Calculated properties

An O atom (neighbours Zn at 1.95 Å (which has 4 O), Ga at 1.96 Å (3 O), Zn at 1.98 Å (4 O), In at 2.21 Å (5 O); 3.21 Å from the defect) at an O vacancy (charge 0; the missing O was bonded to 1 Ga and 2 Zn; nearest metals Zn at 1.3 Å, Ga at 1.6 Å, Ga at 2.8 Å, Zn at 2.9 Å and Zn at 3.4 Å) in In-Ga-Zn oxide (amorphous, 1:3:6 metal atomic ratio) was studied in LAK ΔSCF on r2SCAN geometries (remark: not checked against measurements; a learned potential made the glass), where its oxygen 1s core-level binding energy minus its mean value in the film without defects equals 0.02 eV.
Within RPBE//rev-vdW-DF2, the reaction Cu(Me-amd)* → Cu(CH3NC(CH3)NCH2)* + H* on Al-terminated θ-CuAl2(001) precovered with 15.7 Al per nm² (1.46 nm² cell, Me-amd: N,N'-dimethylacetamidinate) (remark: the surface itself rearranges; the clean surface was searched harder than the layer; no saddle was found on the path; the clean surface's value is doubtful) is found to have an E_top − E_top(clean surface) for the proposed reaction path, both vs. gas phase of 0.08 eV.
ferroelectric orthorhombic (Pca2_1) Hf0.5Zr0.5O2(111) sandwiched between short-circuited Rh(111) electrodes (6 cation planes thick, ordered alloy, fcc Rh strained to fit the film, abrupt single-domain model, polarization counted from cubic fluorite, with 1 O added for each outermost cation at its top interface) was studied in r2SCAN+rVV10 (remark: not checked against measurements; such voltages were far off in lab checks, mostly with the wrong sign), where its top-minus-bottom electron barrier asymmetry at D = 0, expressed as a voltage equals 0.70 V.
Within r2SCAN, Mn diffusion along the coincidence interface of Cu(111) with Al-terminated wurtzite AlN(0001) (matched at 13:9 surface cells, rotated by 13.9°, AlN strained by -2.2% and -2.2%) (remark: this method missed its lab check; an idealized interface) is found to have a solute segregation energy from the preferred site in bulk copper (negative for binding) of -0.08 eV.